Calculated properties

Calculations on a surface Ge atom (bonded to H and 2 Ge, and to Ga of the adsorbate; 0.2 Å above the adsorbate-free surface's top heavy atom) beside reacted GaMe3 (split into C2H6Ga (on Ge) and CH3 (on Ge)) on dimerized Ge(100) (2×1) with a monolayer of H, one on each dimer atom (coverage 0.78 per nm²) with PBEsol ΔSCF on r²SCAN+rVV10 geometries (remark: its lab check passed, but had no case like this; a 3p hole stands in for the 3d one; other products may be lower) yield an EB(Ge 3d5/2) (adsorbate-free surface E_vac = 0, calibrated to one experimental line) of 33.66 eV and a Ge 3d5/2 core-level shift with respect to the substrate line of -0.04 eV.